HfGeN2O in I4mm by hybrid DFT (HSE06) → calculated smallest direct gap 2.135 eV